AlOCl/HfS3 van der Waals heterostructure
functional: HSE06 with r²SCAN's spin-orbit shift
calculated energy gap of the bottom layer: 1.94 eV
calculated energy gap of the top layer: 7.51 eV

Sm2O2S(0001)/GaAs(111)A heterojunction, fit 2
functional: r²SCAN+rVV10 with HSE06 band edges
remark: 4f levels left out
valence band lineup (film measured from the substrate): -2.33 eV
conduction band lineup (film measured from the substrate): 0.294 eV

Mo2GaC(0001)/Si(100)
functional: r²SCAN+rVV10
remark: this method failed a lab check: work of separation
work of separation (WoS): 3.96 J/m^2

IrTl electrode on amorphous HfSiO4
functional: r2SCAN
remark: a learned potential made the glass
vacuum work function of the separated metal slab: 3.49 eV
unrelaxed interfacial separation energy per unit area: 0.337 J/m^2

epsilon-Hf3N2
functional: r2SCAN
formation energy from the elements: -1.61 eV per atom

Ti(10-10) contact to monoclinic ZrO2(11-1), fit 3
functional: r²SCAN+rVV10 with HSE06 band edges
remark: this method failed a lab check: a barrier's change between two metals on one substrate
Schottky barrier to the conduction band: 1.06 eV
Schottky barrier to the valence band: 4.14 eV

rhombohedral Ga2O3(01-12)/TaON(100)
functional: r²SCAN+rVV10
work of separation (WoS): 2.95 J/m^2
shortest distance across the interface: 1.85 Å
interface dipole (ID): -1.20 eV

PdS2/SnSe van der Waals heterostructure
functional: HSE06 with r²SCAN's spin-orbit shift
calculated energy gap of the bottom layer: 1.51 eV
calculated energy gap of the top layer: 2.21 eV

YPt3(111)/Ti2Se(010)
functional: r²SCAN+rVV10
work of separation (WoS): 3.23 J/m^2
shortest distance across the interface: 2.38 Å
contact potential difference Φ(film) − Φ(substrate): 0.650 eV

BiITe/MoSe2 van der Waals heterostructure
functional: r²SCAN+rVV10
interlayer adhesion energy: 14.0 meV/Å^2
interlayer distance d: 3.61 Å
interfacial dipole shift: -0.0224 eV

bcc W(110)/SiSe2(110)
functional: r²SCAN+rVV10
shortest distance across the interface: 2.43 Å
interface dipole (ID): 0.684 eV

IrSi(010)/Al4CO4(010)
functional: r²SCAN+rVV10
shortest distance across the interface: 1.63 Å
interface dipole (ID): 0.116 eV

V3B2(110)/LaZn5(10-10)
functional: r²SCAN+rVV10
work of separation (WoS): 3.57 J/m^2
shortest distance across the interface: 2.43 Å
contact potential difference Φ(film) − Φ(substrate): 0.839 eV

Pm-3m SrTiO3(110) on P21/m PbTi3O7(100)
functional: r²SCAN+rVV10
work of separation (WoS): 1.36 J/m^2
shortest distance across the interface: 1.87 Å
interface dipole (ID): 0.807 eV

MgAl2Se4(0001)/WSe2(0001) heterojunction
functional: r²SCAN+rVV10 with HSE06 band edges
valence band lineup (film measured from the substrate): -0.253 eV
conduction band lineup (film measured from the substrate): 0.290 eV

Pb2ZrTiO6(110) [perovskite (100)]/InGaO3(11-20) heterojunction
functional: r²SCAN+rVV10 with HSE06 band edges
valence band lineup (film measured from the substrate): 1.10 eV